| Formula | Symmetry | Case | Theory | Remark | Result | observed |
|---|---|---|---|---|---|---|
| Ca6AuSb2 | - | (10-10)-cut slab, approximately 14 Å thick, indexed in the unit cell of the ordered structure | v2-sregTM | - | theoretical band gap 0.00 eV | - |
| Au4Cu4Ge(001) | I4/mmm | 7.5 Å thick film | PBEsol | doubtful | DOS near EF (about ±0.2 eV) 0.315 states/eV per atom | - |
| MgPdAu6(100) | I4/mmm | 10.0 Å thick film | HSE06 | doubtful: it includes the strain energy of another functional's geometry | surface energy 1.10 J m-2 | - |
| AgCuAl(010) | P21/m | 11.0 Å thick film | r2SCAN | doubtful | WF 4.73 eV | - |
| Sc3Ni2Ga | P4/mmm | (110) surface, 4.5 Å film | r2SCAN | - | surface energy 1.33 J m-2 | - |
| Pd2PtGe2 | Cmc21 | - | PBEsol | - | θD^el 238.9 K | - |
| VWMoPd | I4mm | - | r2SCAN+SOC | doubtful: the average over energy may be far from the value at the Fermi level itself, and can even change the other way | DOS near EF (about ±0.4 eV) 0.669 states/eV per atom | - |
| MgZn4S3Te2 | Cm | neutral copper interstitial defect (Cu(i)), 30-atom simulation cell | PBEsol | doubtful: the moment doesn't fit the electron count, so bands are partly filled on this k-mesh | net spin magnetisation per cell 0.875 Bohr magnetons; maximum atom-resolved spin moment 0.063 Bohr magnetons | - |
| Ta3V2C5 | - | (100)-cut slab, approx. thickness: 9 Å, orientation: {211} (parent cubic basis) | r2SCAN | - | DOS near EF (about ±0.2 eV) 0.319 states/eV per atom | - |
| 2H-TaSe2 | P63/mmc | antimony substituting for selenium (Sb(Se)), site fraction 1/16 | rVV10 | - | ΔE_sub 1.97 eV | - |
| Ti2Pt3Cu3(10-10) | R32 | 8.1 Å thick film | PBEsol | - | DOS near EF (about ±0.2 eV) 0.636 states/eV per atom | - |
| RbHS(11-20) | R3m | 12.9 Å thick film | optB86b-vdW | - | ionization energy 4.72 eV | - |
| Fe3Ni20B6 | Fm-3m | neutral nickel vacancy (V(Ni)) (3-fold site), 29-atom supercell, elemental reference states | r2SCAN | - | defect formation enthalpy ΔHf 1.82 eV | - |
| Sr3Cu4Al2(110) | C2/m | 12.0 Å thick film | HISS | - | WF 2.81 eV | - |
| ZrCo4Pd | F-43m | neutral palladium vacancy (V(Pd)), 24-atom supercell, elemental reference states | r2SCAN | - | defect formation enthalpy ΔHf 2.45 eV | - |
| MnNi2Zn(100) | I4/mmm | 7.5 Å thick film | PET-OMat-S (machine-learned potential) | - | surface energy 1.89 J m-2 | - |
| MgCoNi2C | P4/mmm | neutral cobalt on the magnesium site (Co(Mg)), 30-atom simulation cell | r2SCAN | - | DOS near EF (about ±0.4 eV) 0.567 states/eV per atom; spin polarization near EF -4.94 %; net spin magnetisation per cell 10.34 Bohr magnetons; maximum atom-resolved spin moment 2.245 Bohr magnetons | - |
| VTaO4 | C2/m | neutral Ta-on-V antisite, 36-atom cell | r2SCAN+rVV10 | - | net spin magnetisation per cell 12 Bohr magnetons; maximum atom-resolved spin moment 1.884 Bohr magnetons | - |
| TaCr2 | Fd-3m | - | r2SCAN | - | a-axis length 6.893 Å | a = 6.961 Å (C15 Cu2Mg type, low-temperature phase) |
| AgZnPS2O2 | C2 | - | PBEsol | - | polycrystalline longitudinal sound velocity 4.033 km s⁻¹; isotropic aggregate VS 2.013 km s⁻¹; θD^el 259.2 K | - |
| AuF2 | Cmce | ultrathin sheet, 4-layer stack | HSE06+D3(BJ) | - | theoretical band gap 0.00 eV | - |
| Mg2Zn2Se3Te(010) | Cm | 6.3 Å thick film | PBEsol | - | ionization energy 5.69 eV | - |
| rhombohedral V2O3(11-20) | - | 9.5 Å thick film | PBEsol | - | DOS near EF (about ±0.2 eV) 0.509 states/eV per atom; spin polarization near EF 34.21 %; maximum atom-resolved spin moment 1.008 Bohr magnetons | - |
| HfZr2Cr2N5 | C2/m | (010) surface, 8.9 Å film | r2SCAN | - | DOS near EF (about ±0.2 eV) 0.249 states/eV per atom; spin polarization near EF 14.54 %; maximum atom-resolved spin moment 3.156 Bohr magnetons | - |
| Ti6Ru7Al16 | Fm-3m | - | LAK | - | DOS near EF (about ±0.4 eV) 0.680 states/eV per atom | - |
| Ga8RhSe7 | P-3m1 | well-separated dopants | PET-OMat-S (machine-learned potential) | doubtful: it includes the strain energy of another functional's geometry | binding energy Eb of the defect pair (negative for attraction) -1.111 eV | - |
| BeP2 | C2/c | boron substituting for beryllium (B(Be)) (site 2 of 2), site fraction 1/8 | r2SCAN | - | a-axis length 10.01 Å; lattice parameter b 9.976 Å; unit cell dimension c 7.798 Å; average bond length at the dopant site (4 nearest neighbors) 2.017 Å; change in average atomic volume -2.508 % | - |
| Sb2AsS2 | C2/m | Bi substituting for As, 1 in 6 | B3PW91 | - | theoretical largest Eg near the Fermi energy 1.010 eV; theoretical HOMO-LUMO energy gap ΔEHL 1.010 eV | - |
| Hf4ZrTiN6 | P3 | neutral hafnium vacancy (V(Hf)) (site 1 of 2), 36-atom simulation cell | PBEsol | - | DOS near EF (about ±0.4 eV) 0.280 states/eV per atom | - |
| Ta2Ru | P4/mmm | - | r2SCAN+SOC | - | V/N 16.4 Å³/atom | - |
| Ga8PAs4Sb3 | R3m | neutral gallium vacancy (V(Ga)) (site 5 of 8), 48-atom simulation cell | r2SCAN | - | theoretical HOMO-LUMO energy gap ΔEHL 0.000 eV | - |
| ZrTa5Ir2 | P-4m2 | - | r2SCAN | - | V/N 17.4 Å³/atom | - |